Simulation summary

According to SevenNet-0 (machine-learned potential), Ga-site Zn (Zn<sub>Ga</sub>) in monoclinic In<sub>2</sub>GaAlN<sub>4</sub> in P2<sub>1</sub>, #4 (1 out of 4) has an energy of substitution of 1.48 eV.

At the r²SCAN level, a (101)-oriented slab of CoSn<sub>2</sub> (approx. thickness 8 Å, Bi instead of the outermost Sn) shows a density of states within about 0.2 eV of the Fermi energy of 0.754 states/eV per atom.

At the B3LYP level, monoclinic Ge<sub>2</sub>Si in C2/m, #12 (+0.5% in-plane biaxial strain, (001)-oriented (pseudocubic {311})) shows a calculated widest gap in the density of states around E<sub>F</sub> of 1.757 eV and a calculated energy gap between occupied and unoccupied states of 1.757 eV.

According to GGA-PBE, C-site N (N<sub>C</sub>) (site 2 of 2) in 4H-SiC (1 out of 16) (remark: doubtful: it includes the strain energy of another functional's geometry) has an energy of substitution of 0.13 eV.

At the rSCAN level, a neutral Al vacancy (V<sub>Al</sub>) (site 1 of 2) in rhombohedral Al<sub>2</sub>B<sub>3</sub>N<sub>5</sub> in R3m, #160 (supercell size: 40 atoms, reference: pure elements) (remark: doubtful: it includes the strain energy of another functional's geometry) shows an energy of formation of 7.58 eV.

According to GW (G₀W₀@PBE), monoclinic Sn<sub>2</sub>Ge<sub>2</sub>Se<sub>2</sub>STe in Pm, #6 has a calculated energy gap of 0.70 eV.

According to RPBE, Hf-site Na (Na<sub>Hf</sub>) (site 2 of 2) in orthorhombic Hf<sub>2</sub>TiNbN<sub>4</sub> in Pmn2<sub>1</sub>, #31 (25% Na-doped) has a density of states within about 0.4 eV of the Fermi energy of 0.273 states/eV per atom.

According to DFT-LDA, a free-standing 2D crystal of trigonal Ge<sub>2</sub>Al<sub>2</sub>S<sub>5</sub> in P-3m1, #164 (1L) (remark: doubtful: the gap is so narrow that the bands may be crossed or inverted) has a calculated energy gap of 0.08 eV.

At the r²SCAN level, the NaCl-type MgSe (001) surface (16.3 Å thick film) shows a surface energy γ of 0.40 J m⁻².

At the r²SCAN level, orthorhombic CoNiCu<sub>2</sub> in Pmm2, #25 shows a volume per atom of 11.1 Å^3/atom.

According to GGA-PBE, a free-standing 2D crystal of 1T-HfS<sub>2</sub> (thickness of 4 layers) has an EA of 5.32 eV.

According to revPBE, WMoN in Imma has a density of states within about 0.2 eV of the Fermi energy of 0.503 states/eV per atom.